Calculated properties

## amorphous Al2O3 between W(110) electrodes with 6.2 more O per nm², mean line of the regular Al atoms 3 to 5.5 Å from the metal in the amorphous Al2O3 in a stack
PBEsol on r²SCAN geometries results
remark: one small model of the interface; the stack has a lower, rebuilt form; the frozen core made Al's shifts 12% off in test molecules
σ(ΔEB) over atoms for Al 2p (initial state): 0.29 eV

## pseudomorphic Al0.25Ga0.75As on GaAs(001), mean line of the regular Al atoms inside the Al0.25Ga0.75As in a stack
PBEsol on HSE06 geometries results
remark: one small model of the interface; the alloy is an ordered stand-in; the frozen core made Al's shifts 12% off in test molecules
σ(ΔEB) over atoms for Al 2p (initial state): 0.00 eV

## pseudomorphic In0.5Al0.5As on In0.5Ga0.5As(001), mean line of the regular Al atoms inside the In0.5Al0.5As in a stack
PBEsol on HSE06 geometries results
remark: one small model of the interface; the alloy is an ordered stand-in; the frozen core made Al's shifts 12% off in test molecules
σ(ΔEB) over atoms for Al 2p (initial state): 0.00 eV